Computed values

When I41/a SrMoO4(001) on R-3m LiCoO2(10-14) is calculated with r²SCAN+rVV10 with HSE06 band edges, the hole barrier from SrMoO4 into LiCoO2 is -1.98 eV and the electron barrier from LiCoO2 into SrMoO4 is -1.06 eV.
When ScAuSn(110) (F-43m) on a BaO(100) (Fm-3m) substrate is calculated with r²SCAN+rVV10, the separation work is 1.08 J/m², the minimum interfacial distance is 1.90 Å and the dipole-induced potential shift at the interface is 2.77 eV.
When PaAs2(001) (P4/nmm) on a PaAs(100) (Fm-3m) substrate is calculated with r²SCAN+rVV10, the separation work is 2.19 J/m², the minimum interfacial distance is 2.79 Å and the contact potential across the interface is 1.34 eV.
When InVO4(011) (Cmcm) on a RbH(110) (Fm-3m) substrate is calculated with r²SCAN+rVV10, the separation work is 1.15 J/m², the minimum interfacial distance is 1.73 Å and the dipole-induced potential shift at the interface is 1.88 eV.
We ran r²SCAN+rVV10 with HSE06 band edges on Ba2SnO4(001) (I4/mmm)/InP(100) (F-43m) and found that its hole barrier from Ba2SnO4 into InP is -1.94 eV and its electron barrier from InP into Ba2SnO4 is 1.10 eV.
We ran r²SCAN+rVV10 with HSE06 band edges on GaSe(0001) (P6_3/mmc)/CdS(11-20) (P6_3mc) and found that its hole barrier from GaSe into CdS is 0.932 eV and its electron barrier from CdS into GaSe is 0.535 eV.
We ran r²SCAN+rVV10 with HSE06 band edges on CaI2 on SnSe2 (remark: this method failed a lab check: barrier for holes) and found that its hole barrier from SnSe2 into CaI2 is 0.594 eV.
When a TiW(110) (Fd-3m) [bcc (110)] contact to La2O2Te(103) (I4/mmm) is calculated with r²SCAN+rVV10 with HSE06 band edges (remark: this method failed a lab check: a barrier's change between two metals on one substrate), the Schottky barrier height for electrons is 0.799 eV and the Schottky barrier height for holes is 1.82 eV.